When GeSiAs2 (P3m1) is calculated with r2SCAN+D4, the density is 4.40 g/cm^3 and the energy relative to competing phases is 34 meV atom⁻¹.

We ran DFT-r2SCAN on a (012) slab of SrCaMn2Bi2H2 (Pmma) and found that its surface energy σ is 0.58 J/m².

When V2O5 (P4/nmm) is calculated with r2SCAN+rVV10, the density is 3.44 g/cm^3, the energy relative to competing phases is 6 meV atom⁻¹ and the energy of cohesion is 5.95 eV/atom. In the lab, V2O5 (Pmmn) shows a density of 3.357 g/cm³ and a cohesive energy of 5.56 eV per atom.

When Cs6Ni3Sb2P4 (Cmcm) is calculated with DFT-r2SCAN, the ΔE_f is -0.54 eV/atom.

We ran Meep, on r2SCAN with the gap of HSE06 on SrCa6Pd3O12 (P2/c) and found that its polarization extinction ratio (PER) of the wire grid at 193 nm is 46.8 dB.

We ran a fit to the RPA's screening (on r2SCAN's bands) on Ba2Sc2O5 (Pbam) and found that its inverse screening length μ is 1.39 Å⁻¹.

When Si8BC6N (Pm) (spin polarization neglected) is calculated with DFT-r2SCAN, the cell volume per atom is 10.5 Å^3/atom.

When Ca2Hf3O8 (R-3m) is calculated with DFT-HSE06, the calculated smallest valence-to-conduction band separation at the same k-point is 5.97 eV and the calculated band gap in the presence of spin-orbit coupling is 5.75 eV.

When Pb4MgSe5 (I4) is calculated with r2SCAN+rVV10, the density is 7.54 g/cm^3, the energy relative to competing phases is 32 meV atom⁻¹ and the energy of cohesion is 3.57 eV/atom.

We ran r2SCAN+rVV10 on CsRbCd2Br6 (R32) and found that its cell volume per atom is 32.6 Å^3/atom.

We ran derived from AMSET without the carriers' screening of phonons (r2SCAN's bands fitted to HSE06's, with spin-orbit coupling), and from the phonons' Boltzmann equation (r2SCAN) on Cu4CdZnO8 (I-4m2) and found that its dimensionless figure of merit at 900 K, optimised over electron concentration, with the phonon thermal conductivity scaled from 300 K is 0.3.

We ran Boltzmann equation in r2SCAN+U on TaV3O6 (R3) (temperature: 300, grain: 50) and found that its average phonon linewidth-to-frequency ratio at 300 K from the Boltzmann transport equation with r2SCAN+U is 1.15 % and its coherence fraction κ_C/κ_L at 300 K (r2SCAN+U, BTE) is 1.48 %.

We ran DFT-r2SCAN on Mg4P6ON12 (I-43m) and found that its shear modulus is 87 GPa and its Young modulus is 221 GPa.

When OsS2 (Pa-3) (temperature: 300) is calculated with Boltzmann equation in PET-MAD, on a structure that the potential relaxed and DFT didn't, the off-diagonal fraction κ_OD/κ_L at 300 K (phonon Boltzmann transport, MLFF) is 0.71 %, the MLIP-BTE ratio of four-phonon to total scattering for heat-conducting modes at T = 300 K is 6.8 %, the phonon mean free path at 50% cumulative lattice thermal conductivity at 300 K (BTE, machine-learning potential) is 97.0 nm, the aa component of the lattice thermal conductivity tensor at 300 K (phonon Boltzmann equation, ML interatomic potential) is 31.65 W/m-K, the MLIP-BTE κ_l ∥ b at 300 K is 31.65 W/m-K and the c-axis κ_lat at 300 K from Boltzmann transport with a machine-learned force field is 31.65 W/m-K.

When Y3O4Br (Cmcm) (temperature: 300) is calculated with DFT-r2SCAN, the c-axis lattice thermal conductivity at 300 K from the Boltzmann transport equation with r2SCAN is 5.18 W/m-K.

We ran r2SCAN+U on CaV2O6 (Cmme) and found that its magnetic moment is 0.00 μB per atom.